DFT results

At the LAK on r2SCAN geometries level, an O atom (bonded to 3 Ga; 3.94 Å from the defect) at an O vacancy (charge +2; the missing O was bonded to 3 In and 1 Ga; nearest metals In at 2.2 Å, Ga at 2.2 Å, In at 2.4 Å, In at 2.9 Å and Zn at 3.5 Å) in amorphous InGaZnO4 (remark: such values missed their lab check; a learned potential made the glass) shows a ¹⁷O quadrupole coupling C_Q (eQV_zz/h) of 6.42 MHz.

According to r2SCAN on HSE06 geometries, the C–C complex (C<sub>O</sub>–C<sub>O</sub>) in β-gallium oxide (space group C2/m) (charge -1, spin 1/2, on the O site with 3 Ga at a mean 1.87 Å and the O site with 3 Ga at a mean 1.87 Å, about C2h symmetry, nucleus: Ga with 5 O at 1.96 to 2.25 Å and 1 C at 1.99 Å, 1.99 Å from the atom with the most spin, mean of 2 alike) (remark: the isotropic part lacks core polarization; in a test radical the isotropic part was over 25% off the all-electron value) has an A<sub>iso</sub>(⁶⁹Ga) of -91.7 MHz and a dipolar hyperfine coupling T(⁶⁹Ga) (A∥ = A<sub>iso</sub> + 2T) of 1.66 MHz.

According to scalar-relativistic ωB97M-V, an isolated neutral Br–Au atom pair (pair energy minus the sum of the isolated-atom energies, lowest state found) (remark: not checked against measurements) has an interatomic potential at 0.35 Å of 9448.9 eV, an interatomic potential at 0.4 Å of 6513.1 eV, an interatomic potential at 0.45 Å of 4594.9 eV, an interatomic potential at 0.5 Å of 3268.8 eV, an interatomic potential at 0.6 Å of 1731.9 eV and an interatomic potential at 0.7 Å of 994.7 eV.

At the transition-state theory on rev-vdW-DF2//r2SCAN+rVV10 level, the reaction Ru(dmbd)(CO)3 → Ru(dmbd)(CO)2* + CO (Ru(dmbd)(CO)3 = tricarbonyl(2,3-dimethylbutadiene)ruthenium) at a full inhibitor layer of butylphosphonic acid (bound by BuPO3H2 + OH* → PC4H10O3* + H2O; 3.4 per nm²) on a-SiO<sub>2</sub> with an OH site density of 4.1 sites/nm² (at a gas pressure of 10 Pa, in a 1.45 nm² simulation cell) (remark: not checked against measurements; from a constrained structure, not a true saddle; one patch of a glass that a learned potential made; the final products' energy is unknown; the slab has a lower form; with estimated vibrations) shows a log10(r<sub>net</sub> / s⁻¹) per site at 150 °C, competing reactions neglected of -59.2, a log10(r<sub>net</sub> / s⁻¹) per site at 250 °C, competing reactions neglected of -48.1 and a log10(r<sub>net</sub> / s⁻¹) per site at 350 °C, competing reactions neglected of -40.5.